{"compound": "Zr3Nb2Ge3", "space_group": "#193", "method": "phonons alone in r²SCAN, at 300 K", "mean free path of conduction electrons at room temperature with the r2SCAN meta-GGA [nm]": 3.9}
{"compound": "Zr2InC MAX phase", "space_group": "#194", "method": "phonons alone in r²SCAN, at 300 K", "mean free path of conduction electrons at room temperature with the r2SCAN meta-GGA [nm]": 14.3}
{"compound": "YZr2N3", "space_group": "#164", "method": "phonons alone in r²SCAN, at 300 K", "mean free path of conduction electrons at room temperature with the r2SCAN meta-GGA [nm]": 6.5}
{"compound": "Pr2Pt3Si5", "space_group": "#72", "method": "phonons alone in r²SCAN, at 300 K", "mean free path of conduction electrons at room temperature with the r2SCAN meta-GGA [nm]": 9.1}
{"compound": "Nb3AlC2", "space_group": "#194", "method": "phonons alone in r²SCAN, at 300 K", "mean free path of conduction electrons at room temperature with the r2SCAN meta-GGA [nm]": 6.6}
{"compound": "NaCl-type ScS", "method": "phonons alone in r²SCAN, at 300 K", "mean free path of conduction electrons at room temperature with the r2SCAN meta-GGA [nm]": 2.8}
{"compound": "Zr4TaN4", "space_group": "#87", "method": "phonons alone in r²SCAN, at 300 K", "mean free path of conduction electrons at room temperature with the r2SCAN meta-GGA [nm]": 6.0}
{"compound": "TbNi3CuB", "space_group": "#191", "method": "phonons alone in r²SCAN, at 300 K", "mean free path of conduction electrons at room temperature with the r2SCAN meta-GGA [nm]": 8.4}
{"compound": "Ag3SiS4", "space_group": "#121", "method": "phonons alone in r²SCAN, at 300 K", "mean free path of conduction electrons at room temperature with the r2SCAN meta-GGA [nm]": 1.2}
{"compound": "Nb5Sb4", "space_group": "#87", "method": "phonons alone in r²SCAN, at 300 K", "mean free path of conduction electrons at room temperature with the r2SCAN meta-GGA [nm]": 5.1}
{"compound": "Pr2Ir3Si5", "space_group": "#72", "method": "phonons alone in r²SCAN, at 300 K", "mean free path of conduction electrons at room temperature with the r2SCAN meta-GGA [nm]": 3.9}
{"compound": "Sc4SiTe3", "space_group": "#166", "method": "phonons alone in r²SCAN, at 300 K", "mean free path of conduction electrons at room temperature with the r2SCAN meta-GGA [nm]": 5.4}
{"compound": "TmNiGe2", "space_group": "#63", "method": "phonons alone in r²SCAN, at 300 K", "mean free path of conduction electrons at room temperature with the r2SCAN meta-GGA [nm]": 5.9}
{"compound": "orthorhombic Ag3Sn", "method": "phonons alone in r²SCAN, at 300 K", "mean free path of conduction electrons at room temperature with the r2SCAN meta-GGA [nm]": 13.5}
{"compound": "HoPtAs", "space_group": "#194", "method": "phonons alone in r²SCAN, at 300 K", "mean free path of conduction electrons at room temperature with the r2SCAN meta-GGA [nm]": 8.6}
{"compound": "Zr5Pb3Te", "space_group": "#193", "method": "phonons alone in r²SCAN, at 300 K", "mean free path of conduction electrons at room temperature with the r2SCAN meta-GGA [nm]": 7.8}
{"compound": "LiEr6S8", "space_group": "Fm-3m", "method": "phonons alone in r²SCAN, at 300 K", "mean free path of conduction electrons at room temperature with the r2SCAN meta-GGA [nm]": 10.8}
{"compound": "BiPtTe", "space_group": "P213", "method": "phonons alone in r²SCAN, at 300 K", "mean free path of conduction electrons at room temperature with the r2SCAN meta-GGA [nm]": 6.5}
{"compound": "Na2ZrN2", "space_group": "#164", "method": "phonons alone in r²SCAN, at 300 K", "mean free path of conduction electrons at room temperature with the r2SCAN meta-GGA [nm]": 17.7}
{"compound": "CaIn7", "space_group": "#225", "method": "phonons alone in r²SCAN, at 300 K", "mean free path of conduction electrons at room temperature with the r2SCAN meta-GGA [nm]": 4.6}
{"compound": "YZrN2", "space_group": "R-3m", "method": "phonons alone in r²SCAN, at 300 K", "mean free path of conduction electrons at room temperature with the r2SCAN meta-GGA [nm]": 9.0}
{"compound": "SrCdTl", "space_group": "#12", "method": "phonons alone in r²SCAN, at 300 K", "mean free path of conduction electrons at room temperature with the r2SCAN meta-GGA [nm]": 6.4}
{"compound": "Sc6Te2S", "space_group": "#14", "method": "phonons alone in r²SCAN, at 300 K", "mean free path of conduction electrons at room temperature with the r2SCAN meta-GGA [nm]": 2.1}
{"compound": "Ag3Ga", "space_group": "P-6m2", "method": "phonons alone in r²SCAN, at 300 K", "mean free path of conduction electrons at room temperature with the r2SCAN meta-GGA [nm]": 19.5}
{"compound": "ScNi4In", "space_group": "F-43m", "method": "phonons alone in r²SCAN, at 300 K", "mean free path of conduction electrons at room temperature with the r2SCAN meta-GGA [nm]": 5.3}
{"compound": "Sc3AgS", "space_group": "#62", "method": "phonons alone in r²SCAN, at 300 K", "mean free path of conduction electrons at room temperature with the r2SCAN meta-GGA [nm]": 3.4}
{"compound": "YAlGe", "space_group": "#63", "method": "phonons alone in r²SCAN, at 300 K", "mean free path of conduction electrons at room temperature with the r2SCAN meta-GGA [nm]": 12.7}
{"compound": "ZrNbN", "space_group": "#129", "method": "phonons alone in r²SCAN, at 300 K", "mean free path of conduction electrons at room temperature with the r2SCAN meta-GGA [nm]": 5.8}
{"compound": "Mo4N3", "space_group": "Imm2", "method": "phonons alone in r²SCAN, at 300 K", "mean free path of conduction electrons at room temperature with the r2SCAN meta-GGA [nm]": 2.8}
{"compound": "MoCoB", "space_group": "#62", "method": "phonons alone in r²SCAN, at 300 K", "mean free path of conduction electrons at room temperature with the r2SCAN meta-GGA [nm]": 9.5}
{"compound": "Zr4Ta2C5", "space_group": "#12", "method": "phonons alone in r²SCAN, at 300 K", "mean free path of conduction electrons at room temperature with the r2SCAN meta-GGA [nm]": 8.9}
{"compound": "ZrNb2C3", "space_group": "#71", "method": "phonons alone in r²SCAN, at 300 K", "mean free path of conduction electrons at room temperature with the r2SCAN meta-GGA [nm]": 4.3}